First-principles data

Task: estimate the r²SCAN-D4//ωB97X-D3(BJ) result for the gas-phase ion-pair formation e⁻ + Ge(O)Me → GeMe⁺ + O⁻ + e⁻ (remark: not checked against measurements).
Answer: thermochemical threshold energy at 0 K 10.51 eV

Q: What does HSE06 (relaxed in HSE06) give for a-In-Zn-O (In:Zn = 5:1) containing an H_i defect (remark: a learned potential made the glass; not checked against measurements; the RPA puts such levels lower in energy)?
A: The standard deviation over sites of the transition level (+1/-1, counting only the hydride at -1) is 0.20 eV.

Task: estimate the ωB97M-V/C-PCM//B3LYP-D4 result for the aqueous reaction H2O + H16Si10 (SMILES [SiH2]1[SiH]2[SiH2][SiH]3[SiH2][SiH]1[SiH2][SiH]([SiH2]2)[SiH2]3) → H18OSi10 (SMILES O[SiH2][SiH]1[SiH2][SiH]2[SiH2][SiH2][SiH2][SiH]([SiH2]1)[SiH2]2) (undissociated species, c = 1 mol/L, pure H2O as implicit solvent only) (remark: checked against only a few measurements).
Answer: Gibbs energy of reaction at 25 °C -32.1 kJ/mol

Task: estimate the rev-vdW-DF2//r²SCAN+rVV10 result for the reaction 1/2 O2(g) → O(surface) on O adsorbed on clean diamond C(100)-2×1 with unbuckled dimers, 4.0 atoms/nm² (1.01 nm² supercell) (remark: r2SCAN+rVV10 missed its lab check on metals; a rebuilt layer, which a real surface needn't reach; its electronic state is in doubt; r2SCAN+rVV10's magnetism here may be an artefact).
Answer: mean reaction energy (from zero up to this coverage) -2.86 eV and mean reaction energy (from 1.0 per nm² up to this coverage) -3.08 eV

Q: What does transition-state theory on ωB97M-V//r²SCAN+rVV10 give for the reaction Si-H* + SiH3Cl → Si-SiH3* + HCl on Si(100) (2×1) reconstructed surface with every dimer atom capped by one H (A = 1.18 nm², P = 10 Pa) (remark: r2SCAN+rVV10 missed its lab check on sticking probabilities; with estimated vibrations)?
A: The log10 of the rate constant of the reaction from the adsorbed state in s⁻¹ (250 °C) is -6.0.

Task: estimate the r²SCAN on HSE06 geometries result for arsenic replacing oxygen in monoclinic hafnium oxide (P21/c, No. 14) (charge +2, spin 1/2, on the O site with 3 Hf at a mean 2.08 Å, about C1 symmetry, nucleus: O with 4 Hf at 2.05 to 2.29 Å, 2.54 Å from the atom with the most spin) (remark: this charge is never the stable one).
Answer: quadrupole coupling eQVzz/h of ¹⁷O -1.40 MHz and net spin on the atom (in its Voronoi cell) 0.030 electrons

Q: What does DD-r²SCAN give for interstitial Si in 4H-SiC (P63mc) (net spin 1 μB at charge -1 and 0 μB at charge -2) (remark: one charge is never the lowest (negative U))?
A: The mass-weighted displacement ΔQ between the charge states (-1/-2) is 1.39 amu^½ Å and the largest displacement of an atom between the charge states (-1/-2) is 0.17 Å.

Task: estimate the rev-vdW-DF2//r²SCAN+rVV10 result for the reaction O-H* + MoCl5 → O-MoCl4* + HCl at a full inhibitor layer of trichloro(propyl)silane (bound by Si(nPr)Cl3 + H* → SiC3H7Cl2* + HCl; 2.7 per nm²) on amorphous Al2O3 with 7.2 OH per nm² (1.11 nm² cell) (remark: not checked against measurements; one patch of a glass that a learned potential made; the slab has a lower form).
Answer: transition-state energy (relative to the separated reactants) 0.72 eV, activation barrier (from the adsorbed state) 1.44 eV, shift of the transition-state energy by the inhibitor (inhibited less uninhibited surface, each at its best site) 1.74 eV, reaction energy (from the separated reactants to the adsorbed products) 0.16 eV and reaction energy (from the separated reactants to the separated products) -0.12 eV

Task: estimate the r²SCAN+rVV10 result for the reaction O-H* + HfCl4 → O-HfCl3* + HCl (first ligand exchange) on hydroxylated rutile SnO2(110) with 4.7 on-top OH and 4.7 bridging OH per square nanometre (1.29 nm² supercell) (remark: not checked against measurements; sensitive to the slab's thickness).
Answer: reaction energy (from the separated reactants to the separated products) -0.77 eV, reaction energy (from the separated reactants to the adsorbed products, before desorption) -1.18 eV and desorption energy of the gaseous product 0.42 eV

Task: estimate the CCSD(T) with measured sublimation enthalpies result for the reaction Ru(Me-amd)2(CO)2(g) + 2 H2O(g) → Ru(s) + 2 CH3NC(CH3)NCH2(g) + 2 CO2(g) + 3 H2(g) (Me-amd: N,N'-dimethylacetamidinate).
Answer: reaction enthalpy at 298 K 2.78 eV

Task: estimate the LC-ωPBE-D3(BJ)/SMD//B3LYP-D4 result for the silicon nitride wet-etch step in which water, aided by H2SO4, cleaves the Si-N bond of the model cluster Si(NH2)3-N(SiH3)2 in aqueous solution (3 additional explicit water molecules, 1 M preassociated etchant, associative pathway) (remark: this method missed its lab check; probably overstates the barrier, as another protonated group would leave first; ωB97M-V's Si-N barriers are far below those from measured etch rates).
Answer: Gibbs energy barrier at 25 °C (largest rise from the reactants or any minimum reached first, even off the path) 92.8 kJ/mol and log10 of the Eyring rate per bond in s⁻¹ (25 °C, 1 mol/L of preassociated etchant) -3.5

Task: estimate the HSE06-D3(BJ)//r²SCAN+rVV10 result for the reaction O-H* + AlHMe2 → O-AlMe2* + H2 (first ligand exchange) on hydroxylated α-cristobalite SiO2(101) (single silanols, 4.9 OH/nm²) (cell area 1.63 nm²) (remark: not checked against measurements).
Answer: adsorption energy before reaction (negative if bound) -1.37 eV, reaction energy (from the separated reactants to the separated products) -2.07 eV, reaction energy (from the separated reactants to the separated products, at the best site found) -2.37 eV, reaction energy (from the separated reactants to the adsorbed products, before desorption) -2.13 eV and desorption energy of the gaseous product 0.06 eV

Task: estimate the r²SCAN-D4/SMD//B3LYP-D4 result for the aqueous cleavage of the Ga-O bond of Ga(OH)2(H2O)-OZn(OH)(H2O)2 (a cluster model of an oxide of In, Ga, Zn or Sn, such as IGZO or ITO) by HF with H3O⁺ (3 extra explicit H2O, [preassociated etchant] = 1 M, via initial coordination of the entering group to the metal) (remark: this method missed its lab check; the metal has fewer neighbors than in many solids, so may react far more easily than its film; the metal may hold too few waters; ωB97M-V's barriers on metals are below measured ones; forms with a further bridge, which can be much lower, were left out).
Answer: Gibbs energy barrier at 25 °C (largest rise from the reactants or any minimum reached first) 58.7 kJ/mol and log10 of the Eyring rate per bond in s⁻¹ (25 °C, 1 mol/L of preassociated etchant) 2.5

Task: estimate the PW6B95-D3(BJ)//ωB97X-D3(BJ) result for gaseous WBr4 (remark: the singlet is spin-contaminated, so the true gap may be twice this; strong spin-orbit coupling is left out).
Answer: energy of the singlet relative to the triplet 29.7 kJ/mol

Q: What does r²SCAN+rVV10 give for an N dangling bond bonded to two Si, close to the interface of Si2N2O on (001) Si (4.6 Å into the amorphous Si2N2O from interface 1, total charge 0, reaction: N-H + H′2 → N-H′ + HH′) (remark: one path at one site in one model; more than one step, with one saddle converged; not checked against measurements)?
A: The forward barrier is 1.59 eV and the reverse barrier is 1.59 eV.

Task: estimate the r2SCAN result for copper replacing indium in bixbyite indium oxide (most stable configuration of each charge state) (remark: not checked against measurements).
Answer: relaxation volume (charge -1, Fermi level at the valence band top) -3.3 Å³ and relaxation volume (charge -1, Fermi level at the conduction band bottom) -8.7 Å³